formula, space group, system, theory, remark, result
InAs, -, "Mn_In, 6.25% Mn", BEEF-vdW, "doubtful: the moment doesn't fit the electron count, so bands are partly filled on this k-mesh", computed HOMO-LUMO gap 0.000 eV
ZrGeO4, I41/a, "Rh substituting for Zr, 1 in 8", B3LYP, -, computed HOMO-LUMO gap 1.968 eV; cell spin magnetic moment 1 μB; largest on-site spin moment 0.638 μB